Computed values

Calculations on C6H10Cl4N4Pt [P-1] (at 6 GPa) with r²SCAN+D3(BJ)-ATM yield a calculated E_gap of 2.59 eV.
Calculations on CuMn2Se4 [Fd-3m, cubic] (AFM ↑↑↓↓) with WC yield a calculated E_gap of 0.00 eV.
With HSE, we obtain for Pt7Ge3Si [P-6m2, hexagonal] a calculated E_gap of 0.00 eV.
Calculations on La2Co2Pb [R-3m] (on the lattice of La2Co2Ge) with r²SCAN yield a calculated E_gap of 0.00 eV.
With B3PW91, we obtain for BiAs7S12 [Pm] (-1.6% biaxial strain in the (010) plane) a calculated E_gap of 2.00 eV.
With HSE, we obtain for In2AlNAs2 [P-3m1, trigonal] a calculated E_gap of 0.00 eV.
Calculations on SrCoNiP2 [F222, orthorhombic] (I-4m2 ordering) with SCAN+rVV10 yield a calculated E_gap of 0.00 eV.
Calculations on LiHg2InSe2S2 [P-4, tetragonal] (+2% biaxial strain parallel to (001)) with HSE yield a calculated E_gap of 1.47 eV.
Calculations on Au3Cu [Pmmn, orthorhombic] (-1.6% biaxial strain parallel to (001)) with HSE yield a calculated E_gap of 0.00 eV. In experiments on unstrained Au3Cu (ordered L1_2, Pm-3m), the band gap is 0 eV (metallic, no gap).
With MS-PBEl, we obtain for TaAl3 [Fm-3m] a calculated E_gap of 0.00 eV. Experiment gives TaAl3 (I4/mmm) a band gap of 0 eV (metallic, no gap).
Calculations on CsUAuTe3 [Cmcm] (+1.2% biaxial strain in the (010) plane) with LDA yield a calculated E_gap of 0.00 eV.
With r²SCAN, we obtain for Cs2KAg3O6 [C2/m, monoclinic] (same cell size and shape as KRb2Ag3O6) a calculated E_gap of 0.98 eV.
Calculations on Sc4PtNi2Al [R-3m, rhombohedral] (ε_biax = -1.5% in the (0001) plane, all other strains zero) with HSE12s yield a calculated E_gap of 0.00 eV.
With HSE, we obtain for antiperovskite Sc3InN [Pm-3m] a calculated E_gap of 0.00 eV.
Calculations on Cu4UO5 [I4/m, tetragonal] with M08-SO yield a calculated E_gap of 5.35 eV.
Calculations on silver indium sulfide (AgInS2) [R-3m, rhombohedral] (at 16 GPa) with HSE yield a calculated E_gap of 0.71 eV. In experiments on AgInS2 (chalcopyrite, I-42d) at ambient pressure, the band gap is 1.9 eV (298 K, low-temperature form).